Simulation summary

r2SCAN run on MoTaV2Ge2 (P4mm) finished: volume = 14.8 Å³/atom
PBEsol run on Al4Cu2MoNb (P-4m2) (remark: without LO-TO splitting) finished: top optical phonon = 415 cm-1
LDA run on N3Ta2V (R32) finished: density of states within about 0.2 eV of the Fermi level = 0.070 states/eV per atom
PET-OMat-S (machine-learned potential) run on BaBiNa (F-43m) finished: lowest optical phonon at the zone centre (negative if imaginary) = 89.03 cm⁻¹, mean lattice thermal conductivity at 300 K = 1.238 W/(m K), mean lattice thermal conductivity at 300 K with a single isotope of each element = 1.239 W/(m K)
HSE06 run on Ge3Si6Sn (R3m) finished: volume = 22.2 Å³/atom
optB86b-vdW run on Nb6W (C2/m) finished: density of states within about 0.2 eV of the Fermi level = 1.267 states/eV per atom
PET-MAD-S 1.6 (machine-learned potential) run on Cl6Pb2RbTl (R3) finished: shear modulus (Hill average) = 5.41 GPa, Young's modulus (Hill average) = 14.90 GPa, elastic constant C11 = 33.02 GPa, elastic constant C12 = 22.39 GPa, elastic constant C13 = 17.06 GPa, elastic constant C33 = 18.89 GPa
r2SCAN+D4 run on AlInLi2Se4 (I-4) finished: volume = 24.4 Å³/atom